r2SCAN+D3(BJ) gives a (010)-oriented monoclinic Cs₂K₂OsO₄ surface (C2/m) (12.8 Å film) a valence band maximum below the vacuum level of 2.36 eV.
TASK predicts that a (010)-oriented monoclinic Ga₂AlP₂Sb surface (Cm) (6.0 Å film) has a valence band maximum below the vacuum level of 5.41 eV.
PBEsol gives a (100)-oriented tetragonal Y₃PSb₂ surface (I4/mmm) (4.2 Å film) a valence band maximum below the vacuum level of 4.03 eV.
EV93 gives a (10-10)-oriented surface of rhombohedral scandium sesquisulfide (Sc₂S₃) (R-3c) (5.5 Å film) a valence band maximum below the vacuum level of 6.49 eV.
HSEsol predicts that a (110)-oriented cubic NaCaCoH₆ surface (F-43m) (9.8 Å film) has a valence band maximum below the vacuum level of 6.42 eV.
PBEsol predicts that a (010)-oriented monoclinic InAl₃P₂As₂ surface (Cm) (10.0 Å film) has a valence band maximum below the vacuum level of 5.43 eV.
HISS+SOC predicts that a (11-20)-oriented rhombohedral MgZn₃Se₃Te surface (R3m) (10.3 Å film) has a valence band maximum below the vacuum level of 6.11 eV.
r2SCAN gives a (11-20)-oriented surface of hexagonal lithium borocarbide (LiBC) (P6₃/mmc) (5.5 Å film) a valence band maximum below the vacuum level of 4.25 eV.
HSE06 gives a (010)-oriented orthorhombic CdZn₂Te₃ surface (Imm2) (13.2 Å film) a valence band maximum below the vacuum level of 5.73 eV.
HSE06 predicts that a (11-20)-oriented rhombohedral AgTlO₂ surface (R-3m) (3.4 Å film) (remark: doubtful: this k-mesh is coarse for a metal) has a valence band maximum below the vacuum level of 6.29 eV.
vdW-DF-cx gives the (010) surface of Pb4SnS3Se2 (Cm) (4.2 Å film) a valence band maximum below the vacuum level of 4.68 eV.
r2SCAN predicts that a (11-20)-oriented surface of rhombohedral strontium digermanide (SrGe₂) (R-3m) (8.2 Å film) has a valence band maximum below the vacuum level of 3.26 eV.
HSE06 gives the (010) surface of Sn2GeSi (Pm) (14.8 Å film, hydrogen-capped) a valence band maximum below the vacuum level of 4.69 eV.
rev-vdW-DF2 gives a (100)-oriented tetragonal ordered Ga₀.₂Al₀.₈N surface (I-4) (7.0 Å film) a valence band maximum below the vacuum level of 5.90 eV.
N12-SX gives a (101)-oriented surface of tetragonal cadmium(II) oxide (CdO) (I4/mcm) (8.0 Å film) a valence band maximum below the vacuum level of 5.90 eV.
r2SCAN predicts that the (100) surface of Sr3SiO (Pnma) (7.1 Å film) has a valence band maximum below the vacuum level of 2.00 eV.
PBEsol predicts that a (010)-oriented monoclinic YSbS₃ surface (P2₁/m) (10.1 Å film) has a valence band maximum below the vacuum level of 4.94 eV.
BLYP+D3 predicts that a (11-20)-oriented trigonal NaLi₂LaP₂ surface (P-3m1) (10.7 Å film) has a valence band maximum below the vacuum level of 3.22 eV.
PBEsol gives a (11-20)-oriented trigonal SnHgS₂ surface (P-3m1) (7.3 Å film) a valence band maximum below the vacuum level of 4.38 eV.
HSE06 gives the (100) surface of KGdPdO3 (C2/m) (6.3 Å film) a valence band maximum below the vacuum level of 4.16 eV.
GAM gives the (100) surface of RbIO2F2 (Pca21) (12.7 Å film) a valence band maximum below the vacuum level of 6.07 eV.
rev-vdW-DF2 gives a two-dimensional (2D) nanosheet of monoclinic ZrSnSe₄ (P2/c) (1 layer) a valence band maximum below the vacuum level of 6.13 eV.
HISS gives the (010) surface of InAuZrTe3 (P21/m) (4.1 Å film) a valence band maximum below the vacuum level of 5.97 eV.
HSE06 predicts that a (100)-oriented monoclinic Zn₂Ge₃O₈ surface (C2/m) (9.6 Å film) has a valence band maximum below the vacuum level of 7.41 eV.
r2SCAN gives a slab model of the (110) surface of ScCuSe₂ (about 11 Å thick (on the ordered crystal's own axes), with S for the outermost Se) a valence band maximum below the vacuum level of 5.28 eV.
HISS predicts that a sheet of CdI2 (R-3m) (2 layers) has a valence band maximum below the vacuum level of 7.32 eV.
PBEsol gives a (101)-oriented tetragonal SrAl₂Te₄ surface (P4/nbm) (7.7 Å film) a valence band maximum below the vacuum level of 5.27 eV.
r2SCAN predicts that a (010)-oriented surface of orthorhombic caesium tribromide (CsBr₃) (Pnma) (13.1 Å film) has a valence band maximum below the vacuum level of 6.31 eV.
rVV10 gives a two-dimensional (2D) nanosheet of monoclinic gallium(I) chloride (GaCl) (C2/m) (1 layer) a valence band maximum below the vacuum level of 5.03 eV.
PBEsol predicts that the (110) surface of Al2PSb (I-42d) (8.2 Å film) has a valence band maximum below the vacuum level of 5.27 eV.
MS0 gives a sheet of NpO2F2 (R-3m) (3 layers) a valence band maximum below the vacuum level of 7.78 eV.
r2SCAN predicts that a (100)-oriented monoclinic Ga₄Al₂AsSb₅ surface (C2) (6.4 Å film) has a valence band maximum below the vacuum level of 5.01 eV.